ScPbIO6 (space group #149), neutral native iodine interstitial, 27-atom host supercell by WC -> total magnetic moment per cell 0.991 μ_B, maximum local spin moment 0.252 μ_B
(11-20)-oriented Zr2TaSiC4 surface (space group #156), 8.5 Å thick film by DFT (PBEsol) -> specific surface energy 1.65 J m-2
LiNbO3-type zinc metatitanate, beryllium atom occupying a zinc lattice site, 1 out of 8 by DFT (r2SCAN) -> a-axis lattice constant 5.040 Å, c 13.81 Å, mean dopant-site bond length (CN = 6) 2.203 Å, ΔV_atom/V_atom -1.284 %
Ga5AlN3As3 (space group P31m), (10-10) surface, 5.3 Å film by HISS (remark: doubtful: this k-mesh is coarse for a metal) -> conduction band minimum below the vacuum level 3.88 eV
Sr2CuNi3P4 (space group P-4m2), neutral Ni-on-P antisite (site 2 of 3), 30-atom cell by BEEF-vdW -> near-Fermi-level density of states (DOS, window half-width ≈ 0.4 eV) 0.537 states/eV per atom
(010)-oriented MgCd2Zn2S5 surface (space group #8), 7.9 Å thick film by hybrid DFT (HSE06) -> theoretical minimum direct energy gap 3.294 eV
(110)-oriented V3WCr surface (space group #12), 8.7 Å thick film by SG4 -> vacuum work function 3.78 eV
Fe4RhPt (space group #216), neutral rhodium-on-platinum antisite, 24-atom cell, μi = μi(pure element) by DFT (r2SCAN) -> formation energy 0.63 eV
In3Al3P2As4 (space group #156), neutral phosphorus-on-arsenic antisite (site 4 of 4), 48-atom host supercell by hybrid DFT (HSE06) -> theoretical maximum gap around the Fermi energy 1.328 eV, theoretical HOMO-LUMO gap 1.328 eV
Sc4Al3N7 (space group C2/m) by hybrid DFT (HSE06) -> theoretical maximum gap around the Fermi energy 1.764 eV, theoretical HOMO-LUMO gap 1.764 eV
CaCu6Si2 (space group #123) by hybrid DFT (HSE06) -> near-Fermi-level density of states (DOS, window half-width ≈ 0.4 eV) 0.228 states/eV per atom
LuLi5 (space group #12) by PET-OMAD-S (machine-learned potential) -> volume 21.4 A^3/atom